Computed values

Within GGA-PBEsol, Pt2 Se8 Sn1 Ta1 (P2/m, No. 10) is found to have a density of states N(E) averaged over approximately E_F ± 0.4 eV of 0.271 states/eV per atom.
Within r²SCAN, Hf1 N6 W1 Zr4 (C2/m, No. 12) is found to have a density of states N(E) averaged over approximately E_F ± 0.4 eV of 0.306 states/eV per atom, an arithmetic mean of the Voigt and Reuss shear moduli of 75.59 GPa, a VRH-averaged elastic modulus E of 197.7 GPa, a ν (Hill average) of 0.308, a polycrystalline longitudinal elastic wave velocity v_l of 5.702 km/s and a transverse elastic wave velocity in the polycrystal of 3.004 km/s.
La3 Te4 (I-43d, No. 220) was studied in optB88-vdW, where its density of states N(E) averaged over approximately E_F ± 0.4 eV equals 0.878 states/eV per atom.
Cr1 Cu1 Ga2 Ir2 Ti2 (P-4m2, No. 115) (ordered P-4m2 structure with 67% unlike-atom pairs) was studied in GGA-PBEsol, where its density of states N(E) averaged over approximately E_F ± 0.4 eV equals 0.519 states/eV per atom and its relative energy vs. the P-4m2 ordering with 100% heteroatomic pairs equals 67.42 meV per atom.
Within r²SCAN, Mn1 Mo1 Ti3 V3 (R-3, No. 148) is found to have a density of states N(E) averaged over approximately E_F ± 0.4 eV of 1.072 states/eV per atom.
Within OFR2, Au4 In3 Sb2 Sn3 (R3m, No. 160) is found to have a density of states N(E) averaged over approximately E_F ± 0.4 eV of 0.433 states/eV per atom.
SnSe2 (Pa-3) was studied in rSCAN (remark: doubtful), where its density of states N(E) averaged over approximately E_F ± 0.4 eV equals 0.486 states/eV per atom.
Within vdW-DF-C09, Au4SnGeSb2 (Imma) (Imma order with 46% unlike pairs) is found to have a density of states N(E) averaged over approximately E_F ± 0.4 eV of 0.416 states/eV per atom.
Ag1 Ba4 Cu1 In2 O8 (I4/mmm, No. 139) was studied in r²SCAN, where its density of states N(E) averaged over approximately E_F ± 0.4 eV equals 0.329 states/eV per atom.
Within GGA-PBEsol, Co1 Pt2 (I41/amd, No. 141) (nonmagnetic calculation) is found to have a density of states N(E) averaged over approximately E_F ± 0.4 eV of 1.971 states/eV per atom.
Cu7 Pd2 Sn3 (Imm2, No. 44) was studied in HSE, where its density of states N(E) averaged over approximately E_F ± 0.4 eV equals 0.257 states/eV per atom.
Au2 Be1 Ge1 Se4 (Ama2, No. 40) (with the lattice vectors of BeAg2GeSe4) was studied in r2SCAN-L, where its density of states N(E) averaged over approximately E_F ± 0.4 eV equals 0.395 states/eV per atom.
Within r²SCAN, As8 Te3 (R-3m, No. 166) is found to have a density of states N(E) averaged over approximately E_F ± 0.4 eV of 0.181 states/eV per atom.
Within HSE, Hf1 Sb2 (Pnma, No. 62) is found to have a density of states N(E) averaged over approximately E_F ± 0.4 eV of 0.163 states/eV per atom.
Within r²SCAN, Au1 Ca1 Cu1 Sn2 (P-1, No. 2) is found to have a density of states N(E) averaged over approximately E_F ± 0.4 eV of 0.370 states/eV per atom and a configurational energy (P2/c ordering taken as zero) of -1.729 meV per atom.
Ag1 Ni2 S4 (P2/m, No. 10) was studied in GGA-PBEsol, where its density of states N(E) averaged over approximately E_F ± 0.4 eV equals 0.405 states/eV per atom.
Within r²SCAN, Au1 Lu2 Ni8 Zn1 (P-4m2, No. 115) is found to have a density of states N(E) averaged over approximately E_F ± 0.4 eV of 0.845 states/eV per atom.
Bi1 Pd5 (Cmme, No. 67) (+1.5% strain applied along the [100] axis) was studied in r²SCAN, where its density of states N(E) averaged over approximately E_F ± 0.4 eV equals 0.690 states/eV per atom, its total energy per atom referenced to zero strain equals 1.179 meV per atom and its σ (uniaxial, tension positive) equals 1.460 GPa.
Within GGA-PBEsol, Hf2Mn4Al3 (P-3m1) (no spin) is found to have a density of states N(E) averaged over approximately E_F ± 0.4 eV of 1.264 states/eV per atom and a ΔE vs. FM start of 88.40 meV per Mn atom.
Mn2FePt9 (P-3m1) was studied in PBEsol+SOC, where its density of states N(E) averaged over approximately E_F ± 0.4 eV equals 0.851 states/eV per atom, its largest local magnetic moment (spin contribution) equals 3.716 μ_B and its magnitude of the largest atomic orbital magnetic moment equals 0.052 μ_B.
Hf2 Mn1 Pt9 (P4/mmm, No. 123) (↑↓↑↓ spin stacking of (110) planes) was studied in r²SCAN, where its density of states N(E) averaged over approximately E_F ± 0.4 eV equals 0.504 states/eV per atom and its largest local magnetic moment (spin contribution) equals 4.168 μ_B.
Te1 V3 (I-42m, No. 121) was studied in TM, where its density of states N(E) averaged over approximately E_F ± 0.4 eV equals 1.016 states/eV per atom.
Within AM05, Ge1 Pt1 Zr1 (Pnma, No. 62) (+1% biaxial strain parallel to (001)) is found to have a density of states N(E) averaged over approximately E_F ± 0.4 eV of 0.308 states/eV per atom.
Within r²SCAN, Al6 P1 Sb5 (Pmmm, No. 47) (6 GPa) is found to have a density of states N(E) averaged over approximately E_F ± 0.4 eV of 0.421 states/eV per atom.